| crystal | symmetry | theory | result |
|---|---|---|---|
| BaMg2P2 | I4/mmm | PET-MAD-S 1.6 (machine-learned potential) | mean lattice thermal conductivity at 300 K 3.857 W/(m K); lattice thermal conductivity across the c axis at 300 K 5.009 W/(m K); lattice thermal conductivity along the c axis at 300 K 1.551 W/(m K); mean lattice thermal conductivity at 300 K with a single isotope of each element 3.979 W/(m K) |
| Au2Sb | P6_3/mmc | LDA (VWN) | density of states within about 0.2 eV of the Fermi level 0.348 states/eV per atom |